First-principles data

Ru_Ni substitution at the Σ3 (111)[1-10] STGB in CsCl-type NiAl, 1.76 solute atoms per nm² / DFT-PBEsol (remark: not checked against measurements) / segregation energy from the same sort of site in bulk NiAl (negative if bound) at the most stable site: -0.16 eV